Calculated properties

the study of doping limits (r²SCAN+rVV10, against HSE06's band edges) gives hexagonal GST-225 in P-3m1 an EC − EF at the n-type doping limit of 0.61 eV, an EF − EV at the p-type doping limit of -0.06 eV and a doping limit (lesser of n-type and p-type) of -0.06 eV.
DFT (PBEsol) gives Al1 Cu1 Li1 Mg1 in F-43m a bulk modulus K of 70 GPa.
r²SCAN+rVV10 gives U2AlC2 in I4/mmm a maximum atomic magnetic moment μ_max of 1.39 Bohr magnetons, a magnetic polarization J of 0.00 T, an abs(P(EF)) of 0.00 % and a FM stabilisation energy against the most favourable competing order of -29 meV per magnetic atom.
r²SCAN+D4 gives rhombohedral tungsten disulphide an area-normalized exfoliation energy of 20.3 meV Å⁻².
r2SCAN meta-GGA predicts that the Ge1 Mg1 Pr1(001) surface in P4/nmm has a work function Φ of 2.75 eV.
r²SCAN+rVV10 predicts that Ca2 Pd2 Sn1 in C2/c has a formation energy per atom of -0.81 eV per atom.
DD-RSH-CAM, as a correction to r²SCAN+rVV10 gives the Br1 Se1 Tb1(001) surface in Pmmn (remark: 4f levels left out) a DD-RSH-CAM ionization potential of 7.51 eV and a DD-RSH-CAM electron affinity of 3.65 eV.
r2SCAN meta-GGA gives Ba1 Cd1 O2 in Pnma a surface V_O formation energy of 2.71 eV.